Calculated properties

At the DFT-r2SCAN level, the (001) surface of MnAu2Ag6 (C2/m) (6.0 Å film) shows an E<sub>surf</sub> of 1.01 J/m².
At the DFT-PBEsol level, Ag<sub>2</sub>SiSSe<sub>2</sub> (Cmc2<sub>1</sub>) shows an orientationally averaged effective hole mass (harmonic average) of 0.764 m0.
At the DFT-PBEsol level, a neutral vacancy on the Al sublattice (V<sub>Al</sub>) in Sr<sub>2</sub>FeAlO<sub>6</sub> (P4/mmm) (supercell size: 40 atoms) shows a mean outward displacement of first-shell atoms from the defect site of 0.105 Å and a largest displacement magnitude among host-lattice atoms of 0.166 Å.
At the DFT-PBEsol level, Ba<sub>6</sub>PdAg<sub>5</sub> (Cmmm) shows a near-Fermi-level density of states (DOS, window half-width ≈ 0.4 eV) of 0.760 states/eV per atom, a Hill-averaged shear modulus G<sub>H</sub> of 13.26 GPa, a modulus of elasticity (Hill average) of 34.59 GPa, a Poisson's ratio (Voigt–Reuss–Hill average) of 0.304, a longitudinal sound velocity v<sub>l</sub> (polycrystalline) of 2.681 km s⁻¹ and a transverse sound velocity v<sub>t</sub> of the polycrystalline aggregate of 1.422 km s⁻¹.
According to HSE12s, the (110) face of MoCu<sub>5</sub> (P4/mmm) (5.4-Å-thick slab) has a calculated E<sub>gap</sub> of 0.00 eV.
According to WC, TiTa<sub>4</sub>Mn<sub>5</sub> (P4/mmm) has a near-Fermi-level density of states (DOS, window half-width ≈ 0.2 eV) of 0.612 states/eV per atom.
According to BEEF-vdW, Si at the P position (Si<sub>P</sub>) in enargite-type Cu<sub>3</sub>PS<sub>4</sub> (1 out of 8) has a calculated largest energy gap near the Fermi level of 1.216 eV and a calculated occupied-unoccupied gap of 0.000 eV.
At the DFT-r2SCAN level, Sr<sub>2</sub>CuNi<sub>3</sub>Sb<sub>4</sub> (C222) shows a near-Fermi-level density of states (DOS, window half-width ≈ 0.4 eV) of 0.486 states/eV per atom.
According to DFT-HSE06, BaTiV2O8 (P-3m1) has a calculated lowest direct band-gap energy E<sub>dir</sub> of 3.826 eV.
At the DFT (LDA) level, a neutral vacancy on the Sb sublattice (V<sub>Sb</sub>) (site 1 of 7) in InAl<sub>6</sub>Sb<sub>7</sub> (R3m) (42-atom supercell, elemental reference states) (remark: doubtful: it includes the strain energy of another functional's geometry) shows an E<sub>f</sub> of 3.90 eV.
According to HSE12, a nanosheet of SrGe<sub>2</sub>I<sub>6</sub> (C2/m) (1-layer slab) has a calculated E<sub>gap</sub> of 3.32 eV.
At the DFT-r2SCAN level, RbAuS2 (P4/mbm) shows an elastic stiffness constant C<sub>44</sub> of 10.87 GPa, a Poisson's ratio (Voigt–Reuss–Hill average) of 0.282, a longitudinal sound velocity v<sub>l</sub> (polycrystalline) of 2.953 km s⁻¹, a transverse sound velocity v<sub>t</sub> of the polycrystalline aggregate of 1.626 km s⁻¹ and an elastic-constant Debye temperature T<sub>D</sub> of 180.3 K.
At the DFT-HSE06 level, the (110) face of Ti<sub>2</sub>Ag<sub>5</sub> (I4/mmm) (8.2-Å-thick slab) shows a work function φ of 3.86 eV.
According to DFT-HSE06, Ca<sub>2</sub>Zn<sub>2</sub>In (P4/mbm) has a near-Fermi-level density of states (DOS, window half-width ≈ 0.4 eV) of 0.472 states/eV per atom.
According to DFT (LDA), As at the Si position (As<sub>Si</sub>) in AlB2-type YSi<sub>2</sub> (x_As = 12.5%) has a near-Fermi-level density of states (DOS, window half-width ≈ 0.4 eV) of 0.497 states/eV per atom.
At the DFT-PBEsol level, a (11-20) slab of Ho<sub>2</sub>CF<sub>2</sub> (roughly 7 Å in thickness, outermost Ho sites occupied by Y) shows a mean nearest-neighbor separation of 2.240 Å, a distance between the outermost atomic planes of 5.558 Å and a distance from a substituted site to the nearest host atom in the film of 2.166 Å.
At the DFT-r2SCAN level, B at the C position (B<sub>C</sub>) (next to 3 Ti and 3 Zr) in Zr<sub>2</sub>Ti<sub>2</sub>VC<sub>5</sub> (R-3m) (1 out of 20) shows a substitution energy of 1.25 eV.
According to DFT-PBEsol, ZrV6Fe2 (C2/m) has a transverse sound velocity v<sub>t</sub> of the polycrystalline aggregate of 2.869 km s⁻¹ and an elastic-constant Debye temperature T<sub>D</sub> of 409.0 K.
At the MACE-MPA-0 (machine-learned potential) level, Nb at the Ti position (Nb<sub>Ti</sub>) in ZrTi<sub>2</sub>N (Cmmm) (1 out of 18) shows a substitution energy of 0.50 eV.
According to PET-OMAD-S (machine-learned potential), BeZnS<sub>2</sub> (Pna2<sub>1</sub>) has a bulk elastic modulus of 84 GPa.
According to SOGGA11, Mn4Pt2CuAg (C222) (remark: not the ground state) has a magnetization M of 2.02 Bohr magnetons per atom.
At the DFT-r2SCAN level, a neutral Ga-on-In antisite (site 1 of 3) in In3Ga4As7 (P1) (28-atom cell) shows a calculated largest energy gap near the Fermi level of 0.330 eV and a calculated occupied-unoccupied gap of 0.330 eV.
According to DFT (LDA), alpha-quartz SiO2 (P3221) has a calculated largest energy gap near the Fermi level of 5.665 eV and a calculated occupied-unoccupied gap of 5.665 eV. In experiments on it, the band gap is 8.9 eV (α-quartz).
According to GW (G0W0 from r2SCAN), Se at the Te position (Se<sub>Te</sub>) (site 1 of 3) in Mo<sub>4</sub>S<sub>5</sub>Te<sub>3</sub> (Pm) (1 out of 6) has a calculated largest energy gap near the Fermi level of 1.079 eV and a calculated occupied-unoccupied gap of 1.079 eV.